crystal & system & theory & remark & fluorine binding energy relative to the interstitial 7.1 Å inside Si$_{0.75}$Ge$_{0.25}$, with the Fermi level at the valence band maximum of Si$_{0.75}$Ge$_{0.25}$ (positive if bound) [eV] & F binding energy, interstitial reference 7.1 Å into the Si$_{0.75}$Ge$_{0.25}$ (positive = bound), E$_{F}$ at the Si$_{0.75}$Ge$_{0.25}$ midgap [eV] & dissociation energy to interstitial F 7.1 Å inside the Si$_{0.75}$Ge$_{0.25}$, Fermi level at the bottom of the Si$_{0.75}$Ge$_{0.25}$ conduction band [eV] \\
\hline
Ge dangling bond backed by Si_2Ge, with added F, in the interface region of SiO$_{2}$ on a strain-relaxed Si$_{0.75}$Ge$_{0.25}$(001) substrate & depth in Si$_{0.75}$Ge$_{0.25}$ = 1.4 Å, relative to interface 1 & DFT-HSE06 & one site in one model; the site was built around H, so may be tight; a lower structure may be missing; not checked against measurements & 1.19 & 1.86 & 1.41 \\